Calculated properties

BaAlGe (I41md)
functional: GGA-PBEsol
elastic constant C33: 114.3 GPa
elastic constant C44: 36.28 GPa
Poisson's ratio (Hill average): 0.212
longitudinal speed of sound in a polycrystal: 4.305 km/s
transverse speed of sound in a polycrystal: 2.602 km/s
elastic Debye temperature: 285.2 K